Simulation summary

## Cu (space group Fm$\bar{3}$m), Mo-N pair (Mo on Cu's site and interstitial N), supercell, N$_{sites}$ = 108
r2SCAN results
remark: not checked against measurements; only an order of magnitude, with no vibrational entropy
log₁₀ K$_{eq}$ for the pairing reaction X + Y ⇌ XY at 100 °C (dilute limit, concentrations normalized per host atom): 19.2
log₁₀ K$_{eq}$ for the pairing reaction X + Y ⇌ XY at 400 °C (dilute limit, concentrations normalized per host atom): 11.0